Computed values

| Compound | Space group | Case | Functional | Result |
|---|---|---|---|---|
| Ge4Sn2S3Te3 | P3m1 | - | DFT (PBEsol) | formation energy -0.20 eV/atom |
| TiNb2MoO6 | R3 | lattice parameters set to TiV2MoO6 values | HSE06 hybrid DFT | largest spin moment on one atom 0.884 μB |